Co3RhLa2As4 (space group P-4m2) / PET-OMat-S (machine-learned potential) / GH 56.65 GPa / Hill-averaged Young's modulus 146.8 GPa / elastic stiffness constant C11 188.9 GPa / elastic stiffness constant C12 69.33 GPa / elastic stiffness constant C13 92.15 GPa / elastic stiffness constant C33 193.3 GPa
NbZr2HfN4 (space group R-3m) / PET-OMat-S (machine-learned potential) / GH 125.7 GPa / Hill-averaged Young's modulus 323.2 GPa / elastic stiffness constant C11 406.4 GPa / elastic stiffness constant C12 153.1 GPa / elastic stiffness constant C13 194.6 GPa / elastic stiffness constant C33 368.9 GPa
Ga2GeS (space group I-42d) / PBEsol / GH 33.64 GPa / Hill-averaged Young's modulus 85.91 GPa / elastic stiffness constant C11 92.17 GPa / elastic stiffness constant C12 52.37 GPa / elastic stiffness constant C13 47.78 GPa / elastic stiffness constant C33 97.03 GPa
CuPdHf4 (space group P4/mmm) / PET-MAD-S 1.6 (machine-learned potential) / GH 47.06 GPa / Hill-averaged Young's modulus 124.4 GPa / elastic stiffness constant C11 166.8 GPa / elastic stiffness constant C12 68.65 GPa / elastic stiffness constant C13 107.0 GPa / elastic stiffness constant C33 153.2 GPa
ordered FrBr0.2Cl0.2I0.6 (space group Cm) / PET-MAD-S 1.6 (machine-learned potential) / GH 3.89 GPa / Hill-averaged Young's modulus 10.21 GPa / highest Gamma-point phonon wavenumber of the calculated cell 77.49 1/cm / Poisson's ratio νH in the Hill approximation 0.312 / longitudinal sound speed in the polycrystalline material 1.713 km/s / S-wave velocity of the polycrystalline material 0.896 km/s
Sn2BeMgAs4 (space group I-4) / MACE-MPA-0 (machine-learned potential) / GH 23.53 GPa / Hill-averaged Young's modulus 62.31 GPa / elastic stiffness constant C11 75.76 GPa / elastic stiffness constant C12 48.12 GPa / elastic stiffness constant C13 50.11 GPa / elastic stiffness constant C33 84.12 GPa
Sn2TeSeO10 (space group C2) / MACE-MPA-0 (machine-learned potential) / GH 21.94 GPa / Hill-averaged Young's modulus 56.90 GPa / highest Gamma-point phonon wavenumber of the calculated cell 815.2 1/cm / formation energy referenced to the C2/c phases of SnSeO5 and SnTeO5 5.349 meV per atom / Poisson's ratio νH in the Hill approximation 0.297 / longitudinal sound speed in the polycrystalline material 4.108 km/s
BaSr2Zn3O6 (space group C2) / MACE-MPA-0 (machine-learned potential) / GH 29.13 GPa / Hill-averaged Young's modulus 78.18 GPa / highest Gamma-point phonon wavenumber of the calculated cell 559.6 1/cm / formation energy referenced to the P3121 phases of BaZnO2 and SrZnO2 1.084 meV per atom / Poisson's ratio νH in the Hill approximation 0.342 / longitudinal sound speed in the polycrystalline material 4.879 km/s
SrSb2O6 (space group C2/m) / PBEsol / GH 44.87 GPa / Hill-averaged Young's modulus 114.9 GPa / Poisson's ratio νH in the Hill approximation 0.281 / longitudinal sound speed in the polycrystalline material 5.311 km/s / S-wave velocity of the polycrystalline material 2.933 km/s / elastic Debye temperature θD 393.6 K
BiCo2Nb6Sb (space group Pm) / PET-OMat-S (machine-learned potential) / GH 51.27 GPa / Hill-averaged Young's modulus 136.6 GPa / highest Gamma-point phonon wavenumber of the calculated cell 336.7 1/cm / formation energy referenced to the P21/m phases of Nb3CoBi and Nb3CoSb 3.073 meV per atom / Poisson's ratio νH in the Hill approximation 0.333 / longitudinal sound speed in the polycrystalline material 4.752 km/s
PdFe5Pt (space group Cm) / EAM (force field) / GH 78.21 GPa / Hill-averaged Young's modulus 208.4 GPa / highest Gamma-point phonon wavenumber of the calculated cell 312.0 1/cm / Poisson's ratio νH in the Hill approximation 0.333 / longitudinal sound speed in the polycrystalline material 5.196 km/s / S-wave velocity of the polycrystalline material 2.603 km/s
CrBaO4 (space group I41/amd) / PBEsol / GH 14.10 GPa / Hill-averaged Young's modulus 38.82 GPa / Poisson's ratio νH in the Hill approximation 0.377 / longitudinal sound speed in the polycrystalline material 4.221 km/s / S-wave velocity of the polycrystalline material 1.875 km/s / elastic Debye temperature θD 242.7 K